Task: estimate the harmonic transition-state theory on RPBE//rev-vdW-DF2 result for isomerization of the cyclic adsorbate cyclo[CCCHCH(O)CH]* to ring-opened CHCCCHCHO* on Ir(100).
Answer: log10 of the forward rate constant in s⁻¹ (200 °C) 4.4, log10 of the forward rate constant in s⁻¹ (300 °C) 6.1, log10 of the forward rate constant in s⁻¹ (400 °C) 7.2 and log10 of the backward rate constant in s⁻¹ (300 °C) 0.7

Task: estimate the B2GP-PLYP-D3(BJ)//ωB97X-D3(BJ) result for gaseous AlCl2(hmds) (name: (bis(trimethylsilyl)amido)dichloroaluminium) (remark: not checked against measurements).
Answer: adiabatic ionization energy 8.54 eV, adiabatic electron affinity 0.82 eV and anion vertical detachment energy 2.26 eV

Q: What does r2SCAN+rVV10 give for AlN (wurtzite), B content 12.5% and La content 12.5% of cation sites (stress-free, one quasi-random Al36B6La6N48 cell, uniform polarization reversal through the layered hexagonal structure)?
A: The mean travel of the anions relative to the cations is 1.211 Å and the effective charge of an anion over its travel is -2.97 e.

Task: estimate the r2SCAN+rVV10 result for one N2 molecule in amorphous-phase Na2Si2O5 (at one cell's bottleneck, in a ring of 4 Na, 3 Si and 7 O atoms, centred 1.28 Å from the nearest atom of the undisturbed glass, closest contact N to Na 2.48 Å, at the transition state) (remark: a learned potential made the glass; bonds of the glass change; a lower path may be missing).
Answer: Bader charge of the molecule -0.07 e, bond length in the molecule 1.113 Å, largest displacement of an atom of the glass 2.18 Å and strain energy of the glass 1.18 eV

Task: estimate the PBEsol on HSE06 geometries result for Cl on O's site in cubic Y2O3 (Ia-3) (charge -1, spin 1, about C1 symmetry, nucleus: Cl with 4 Y at 2.54 to 2.75 Å and 2 O at 2.90 Å, part of the defect, 2.66 Å from the atom with the most spin).
Answer: quadrupole coupling eQVzz/h of ³⁵Cl -4.91 MHz and net spin on the atom (in its Voronoi cell) 0.016 electrons

Q: What does binary-encounter-Bethe (BEB) theory on G0W0 levels//ωB97X-D3(BJ) give for gaseous Al(tBu)3 (name: tris(tert-butyl)aluminium) (remark: not checked against measurements)?
A: The electron-impact ionization rate coefficient (Maxwellian electrons, kT = 2 eV) is 1.1e-15 m³/s, the electron-impact ionization rate coefficient (Maxwellian electrons, kT = 3 eV) is 8.5e-15 m³/s, the electron-impact ionization rate coefficient (Maxwellian electrons, kT = 5 eV) is 5.5e-14 m³/s and the electron-impact ionization rate coefficient (Maxwellian electrons, kT = 10 eV) is 2.8e-13 m³/s.

Task: estimate the r2SCAN-D4//ωB97X-D3(BJ) result for the gas-phase ion-pair formation e⁻ + Mn(OH)(Me-amd) → Mn(Me-amd)⁺ + OH⁻ + e⁻ (Me-amd: N,N'-dimethylacetamidinato) (remark: not checked against measurements).
Answer: thermochemical threshold energy at 0 K 8.71 eV

Q: What does r²SCAN give for the germanium–oxygen complex (Ge_Zr–O_i) in monoclinic ZrO2 (charge +2, at a 3-fold site of O, C1 symmetry, atom: the defect's O with the shorter distance to its nearest O, with 1 O and 3 Zr as neighbours)?
A: The on-site force constant (stiffest axis, with all other atoms held) is 25.3 eV/Å², the on-site force constant (middle axis, with all other atoms held) is 9.83 eV/Å² and the on-site force constant (softest axis, with all other atoms held) is 6.75 eV/Å².

Q: What does HSE06 give for iridium replacing silicon (IrSi) in 4H-SiC (P63mc, #186) (4H polytype, charge -1, spin 1, on the hexagonal site of Si, about Cs symmetry, nucleus: Si with 4 C at 1.85 to 1.90 Å, 3.11 Å from the atom with the most spin, mean of 2 alike) (remark: the ground state is unsure; the isotropic part lacks core polarization)?
A: The principal ²⁹Si hyperfine value (smallest in size) is -13.1 MHz, the principal ²⁹Si hyperfine value (middle in size) is -13.6 MHz and the principal ²⁹Si hyperfine value (largest in size) is -15.4 MHz.

Task: estimate the HSE06 ΔSCF on r2SCAN geometries result for an O atom (of a hydroxyl; neighbours Ga at 1.83 Å (which has 4 O), Zn at 1.98 Å (4 O); H at 1.002 Å; 1.0 Å from the defect) at an O vacancy holding two H (charge +2; as one H on metal and a hydroxyl; the missing O was bonded to 2 Ga and 1 Zn; nearest metals Ga at 1.9 Å, Ga at 1.9 Å, Ga at 2.9 Å, Zn at 3.0 Å and Zn at 3.3 Å) in a-Ga-Zn-O (cation ratio Ga:Zn = 1:2) (remark: a learned potential made the glass; without the cell's charged background, about 0.2 eV higher per unit of positive charge).
Answer: core-level O 1s binding-energy shift (relative to its element's mean in the defect-free film) 1.17 eV

Task: estimate the r²SCAN result for an O atom (of a hydroxyl; neighbours Ga at 2.03 Å (which has 5 O), Ga at 2.04 Å (5 O), Zn at 2.11 Å (4 O); H at 0.975 Å; 0.97 Å from the defect) at an O vacancy holding two H (charge +2; as one H on metal and a hydroxyl; the missing O was bonded to 2 Ga and 1 Zn; nearest metals Zn at 1.7 Å, Ga at 1.8 Å, Ga at 3.1 Å, Ga at 3.3 Å and Ga at 3.3 Å) in amorphous Ga-Zn oxide (Ga:Zn = 2:1) (remark: not checked against measurements; a learned potential made the glass; includes a lasting rearrangement of the glass; without the cell's charged background, about 0.2 eV higher per unit of positive charge; with the core hole its sign may differ).
Answer: initial-state O 1s binding-energy shift (relative to its element's mean in the defect-free film) 1.75 eV and initial-state O 1s binding-energy shift (relative to the same atom without the defect) 1.83 eV

Q: What does rev-vdW-DF2//r2SCAN+rVV10 give for RuO4/Si(111):Cl, with each top-layer Si bonded to a single Cl (coverage 0.87 per nm², intact) (remark: not checked against measurements; at best metastable, as a reacted form is lower in r2SCAN+rVV10)?
A: The adsorption energy (negative if bound) is -0.20 eV.

Q: What does RPBE ΔSCF on r2SCAN+rVV10 geometries give for a C atom (in a molecule with no bond to the surface; bonded to 3 H and C; one of 3 alike) of intact adsorbed GaEt3 on bare Rh(111) slab (coverage 1.01 per nm²) (remark: its lab check passed, but had no case like this; at best metastable, as a reacted form is lower; a charge-transfer final state, so the main line may lie higher)?
A: The core-level C 1s binding energy (from the Fermi level, calibrated to one measured line) is 284.42 eV.

Task: estimate the r2SCAN on HSE06 geometries result for the oxygen–hydrogen complex (O_N–H_i) in h-BN (P63/mmc, #194) (at the measured lattice, charge +1, spin 1/2, about Cs symmetry, nucleus: O with 3 B at 1.47 to 1.55 Å, part of the defect, 2.21 Å from the atom with the most spin).
Answer: quadrupole coupling eQVzz/h of ¹⁷O 5.29 MHz and net spin on the atom (in its Voronoi cell) 0.038 electrons

Task: estimate the r2SCAN+rVV10//rev-vdW-DF2 result for the reaction Ru(C2H5)Cp(CO)2* → Ru(C2H4)Cp(CO)2* + H* on Ru(10-15) precovered with 8.9 O per nm² (1.69 nm² cell) (remark: the same calculation in rev-vdW-DF2 missed its lab check on clean surfaces' barriers; the layer has a lower arrangement that the search missed; the layer rearranges into a higher form than its reference, and a lower one may exist; the search may have missed a lower arrangement of the layer; it binds differently on the clean surface; further bonds break past the saddle).
Answer: energy of the transition state less that on the clean surface, both relative to the gas 2.10 eV

Q: What does RPBE on r2SCAN geometries give for vacancy-assisted silicon migration in NiAl (Pm-3m, #221) (starting from Si on Ni's site and a vacancy of Ni, whose lowest pair has Si moved to Al's site, rich limits set by the pure elements or spontaneous vacancies, ignoring other compounds) (remark: the same calculation in r2SCAN missed its lab check; an upper bound; diffusion in real samples may be far faster)?
A: The activation energy of diffusion with equilibrium vacancies (Ni-rich) is 2.74 eV and the activation energy of diffusion with equilibrium vacancies (Al-rich) is 1.70 eV.

Q: What does ωB97X-D3(BJ) give for the post-reaction complex of the ligand exchange TaHBr4 + AlH3 → TaH2Br3 + AlH2Br in the gas phase (singlet)?
A: The Al-Br distance (bond that the reaction forms) is 2.25 Å and the Al-Br Mayer bond order (bond that the reaction forms) is 1.16.

Q: What does PBE0-D3(BJ)/SMD//B3LYP-D4 with 12 explicit outer waters give for the displacement of 2 H2O from [Pt(C2H8N2)(H2O)2]²⁺(aq) by C2H8N2(aq) to form [Pt(C2H8N2)2]²⁺(aq) (ligand, in any protonation state: ethylenediamine) (remark: the same calculation in ωB97M-V/SMD missed its lab check; the method's mean absolute error on like measurements is 3.3 log units; a structure keeps a stray imaginary mode)?
A: The log10 of the binding constant at 25 °C is 24.0.

Q: What does optB86b-vdW give for a SnSSe (Se-Sn-S from the bottom) on ZrS2 bilayer sliding from AbC AbC to AbC BcA stacking (sites lettered from the bottom, anions in capitals, strained to a common lattice) (remark: not checked against measurements)?
A: The lattice constant is 3.700 Å, the change in the electrostatic potential step (vacuum above minus below) is -66.4 mV and the switchable 2D polarization (half the magnitude of the change in the vertical dipole per area) is 0.294 pC/m.

Task: estimate the B3LYP-D4/C-PCM result for the second reaction intermediate of Ge-Si bond breaking in the wet etching of SiGe by aqueous OH⁻ (cluster model Ge(SiH3)(OH)F-SiH3) (3 further explicit waters, etchant at 1 mol/L, associative path; at this point: with the bond broken and a new group on the center).
Answer: Ge-Si distance (bond to the leaving group) 4.099 Å

Task: estimate the r2SCAN+rVV10 result for the reaction Mg-O + H2 → Mg-H + H-O of one molecule with one Mg-O bond in amorphous MgSiO3 (at one 2.21 Å bond picked as typical, with the attacked Mg bonded to 5 O, and the leaving O to 2 Si and 1 Mg at angles of 90° and 120° to the bond, in the product) (remark: a learned potential made the glass; other bonds change too).
Answer: distance from the attacked Mg to the leaving O 3.46 Å, distance from the attacked Mg to the molecule's attacking H 1.90 Å, distance from the molecule's attacking H to the transferred H 5.03 Å and distance from the leaving O to the transferred H 0.99 Å

Q: What does HSE06 ΔSCF on r2SCAN+rVV10 geometries give for a C atom (bonded to H and 2 C, and to Si of the surface) of intact adsorbed MgCp2 on dehydrated amorphous SiO2 surface exposing strained silicon atoms and bearing 1.4 free OH groups per square nanometer (coverage 0.69 per nm²) (remark: not checked against measurements; one small patch, and a learned potential made the glass; the surface is metastable, as it has a lower form; partly dissociated, with a bond stretched by over 18%; at best metastable, as a reacted form is lower)?
A: The core-level C 1s binding-energy shift (relative to C bonded to H, 2 C and Mg in gaseous MgCp2) is 0.78 eV.

Q: What does r²SCAN give for the beryllium–silicon complex (BeGa–SiGa) in zinc-blende GaAs (charge 0, Cs symmetry, local vibrational mode: the 5th highest of 6)?
A: The share of the mode's kinetic energy (on the defect's Si) is 0.82, the share of the mode's kinetic energy (on an As 2.40 Å from the defect's Si, the higher in share of 2 such) is 0.07, the share of the mode's kinetic energy (on an As 2.40 Å from the defect's Si, the lower in share of 2 such) is 0.07 and the angle of the motion from a ⟨110⟩ direction (for the defect's Si) is 0 degrees.

Task: estimate the r²SCAN result for Mo on In's site next to interstitial O in bixbyite In2O3 (Ia-3) (charge 0, C1 symmetry, local vibrational mode: the 3rd highest of 6, mostly of atoms other than the defect's O).
Answer: share of the mode's kinetic energy (on an O 2.31 Å from the defect's O) 0.42, share of the mode's kinetic energy (on an O 2.49 Å from the defect's O) 0.23, share of the mode's kinetic energy (on the defect's O) 0.09, share of the mode's kinetic energy (on an O 2.39 Å from the defect's O) 0.08 and share of the mode's kinetic energy (on a nearby O) 0.02